With transition-state theory on HSE06-D3(BJ)//r2SCAN+rVV10, we obtain for the etch step (*Si)(*SiH)2Si(CH3) + HCl(g) → (*Si)(*SiH)SiCl(CH3) + *SiH2 (HCl breaking the Si-Si chain bond) on H/Si(110) at a coverage of one H on every top-layer Si atom (1.25 nm² supercell) (remark: r2SCAN+rVV10 missed its lab check on barriers) a log10 of the reaction rate per free site in s⁻¹ from the gas phase at 1 Torr and 25 °C of -27.1, a log10 of the reaction rate per free site in s⁻¹ from the gas phase at 1 Torr and 250 °C of -14.3, a log10 of the reaction rate per free site in s⁻¹ from the gas phase at 1 Torr and 600 °C of -7.4, a log10 of the rate constant in s⁻¹ for reaction from the adsorbed state at 25 °C of -21.2 and a log10 of the rate constant in s⁻¹ for reaction from the adsorbed state at 250 °C of -7.3.
Calculations on the etch step (*O)2SiF2 + H2O(g) → (*O)SiF2(OH) + *OH (H2O breaking the Si-O back bond; once the site has reacted with 1 HF) on (101̄0) α-quartz SiO₂ bearing 7.6 vicinal OH groups per nm² (1.31 nm² supercell) with transition-state theory on HSE06-D3(BJ)//r2SCAN+rVV10 with a ωB97M-V cluster correction (remark: r2SCAN+rVV10 missed its lab check on barriers; a higher saddle may lie on the way) yield a log10 of the reaction rate per free site in s⁻¹ from the gas phase at 1 Torr and 25 °C of -9.9, a log10 of the reaction rate per free site in s⁻¹ from the gas phase at 1 Torr and 250 °C of -5.1, a log10 of the reaction rate per free site in s⁻¹ from the gas phase at 1 Torr and 600 °C of -2.4, a log10 of the rate constant in s⁻¹ for reaction from the adsorbed state at 25 °C of -9.5, a log10 of the rate constant in s⁻¹ for reaction from the adsorbed state at 250 °C of -0.4 and a log10 of the rate constant in s⁻¹ for reaction from the adsorbed state at 600 °C of 4.4.